DFT results

compound  symmetry  case  method  result
ordered In₀.₅Ga₀.₅B₂As₃  Cm, #8  -3% [001] uniaxial strain  PET-OMat-S (machine-learned potential)  strain energy E_s 8.612 meV atom⁻¹; axial stress under uniaxial loading (tensile positive) -5.260 GPa
PoSe2  R-3m  +2% uniaxial strain along [1-100]  rev-vdW-DF2  strain energy E_s 1.986 meV atom⁻¹; axial stress under uniaxial loading (tensile positive) 1.103 GPa
SrGaSiH  P3m1  +2.4% biaxial strain in the (10-10) plane  MS2  strain energy E_s 6.933 meV atom⁻¹; mean in-plane normal stress in the tension-positive convention 2.524 GPa
C₄CoFeMn₂  I-4, #82  -2.4% [001] uniaxial strain  MACE-MPA-0 (machine-learned potential)  strain energy E_s 1.216 meV atom⁻¹; axial stress under uniaxial loading (tensile positive) -1.591 GPa